Compound & Space group & Functional & Remark & Mean magnitude of the group velocity on the Fermi surface [10⁵ m/s] \\
\hline
Ag2In & R3m & BEEF-vdW & doubtful & 10.21 \\